Computed values

compound & case & theory & remark & leading-edge position of the O K-edge XAS at σ_abs = 0.25 Mb [eV] & center of gravity of the O K-edge absorption from 528 to 548 eV [eV] & oxygen K-edge absorption peak energy (1st of 4 peaks) [eV] & hν at the 2nd of 4 O K-edge absorption maxima [eV] & photon energy at the 3rd of 4 O K-edge absorption maxima [eV] & O K-edge NEXAFS peak position (4th of 4) [eV] \\
\hline
In-Ga-Zn oxide (amorphous, 1:3:2 metal atomic ratio) & O atom (neighbours Ga at 1.82 Å (which has 4 O), Zn at 1.98 Å (5 O), In at 2.05 Å (5 O)), melt-quench model no. 3, without defects, 1 eV smearing, energy calibration from the experimental ZnO peak position & r²SCAN with half a core hole & such values missed their lab check; a learned potential made the glass & 532.04 & 538.92 & 535.6 & 537.6 & 543.1 & 546.7 \\